formula; space group; case; theory; remark; result
CaGe3S4; Pm; Al-for-Ge substitution (Al_Ge) (site 1 of 3), Al doping level: 16.7%; DFT-HSE06; -; theoretical E_LUMO − E_HOMO 0.000 eV
IrCo2Ni; P4/mmm; -; DFT-PBEsol; -; "mean density of states in a window of roughly ±0.4 eV centred on E_F 1.345 states/eV per atom; spin polarisation near the Fermi level -16.64 %; polycrystalline shear modulus in the Voigt-Reuss-Hill approximation 132.9 GPa; VRH Young's modulus 337.5 GPa; single-crystal elastic constant C11 371.8 GPa; single-crystal elastic constant C12 185.5 GPa"
Al3Ru2; I4/mmm; Sb-for-Ru substitution (Sb_Ru), 1/10 substitution; DFT-HSE06; -; substitutional energy 3.79 eV
Mo3Nb2S7Se3; Cm; neutral Nb-on-Mo antisite (Nb_Mo) (next to 3 S and 3 Se), 45-atom supercell; HSE06+D3(BJ); doubtful: the average over energy may be far from the value at the Fermi level itself, and can even change the other way; mean density of states in a window of roughly ±0.4 eV centred on E_F 0.199 states/eV per atom